DFT results

1. CuSiO3 (P-1, #2): r²SCAN+U (remark: the magnetic order is undecided) maximum local magnetic moment 0.75 μ_B, saturation magnetic polarisation J_s 0.00 T, magnetic energy difference ΔE = E_other − E_FM (lowest-energy other order) -1 meV per magnetic atom
2. CsZn4Fe5S12 (P1, #1), transition: Néel: r²SCAN linear response, Monte Carlo Néel point calculated by the linear-response method 692 K
3. Co4Pd(0001) slab (R-3m, #166): r²SCAN+rVV10 specific surface energy 2.01 J/m2
4. FeB (Cmcm, #63), double counting: fixed, bands: r2scan, kelvin: 600: r²SCAN+DMFT at 600 K with a fixed double counting magnetic-ion PDOS normalized to the total DOS at the poorer DMFT gap edge (0 when the gap is absent or determined by a wide band) 0.00 %